We ran MACE-MPA-0 (machine-learned potential) on ReO3-type calcium zirconium hexafluoride (ε$_{biax}$ = +2.4% in the (001) plane, all other strains zero) and found that its ΔE vs. the undeformed cell is 9.309 meV per atom and its ⟨σ$_{∥}$⟩ (tension positive) is 2.844 GPa. When AlB$_{4}$N$_{5}$ (I$\bar{4}$m2, #119) (-2% strain applied along the [110] axis) is calculated with GGA-PBEsol, the ΔE vs. the undeformed cell is 4.326 meV per atom and the longitudinal stress in uniaxial tension (+) or compression (−) is -9.984 GPa. When Na2Li2CaP2 (R-3m) (-2.4% uniaxial strain along [1-100]) is calculated with GGA-PBEsol, the ΔE vs. the undeformed cell is 2.946 meV per atom and the longitudinal stress in uniaxial tension (+) or compression (−) is -2.100 GPa. When CdI2-type nickel(IV) oxide (+0.8% strain applied along the [1$\bar{1}$00] axis) is calculated with vdW-DF2 (remark: doubtful: it relaxed to a cell whose proportions differ from the given one's by over 8%), the ΔE vs. the undeformed cell is 0.497 meV per atom and the longitudinal stress in uniaxial tension (+) or compression (−) is 2.116 GPa.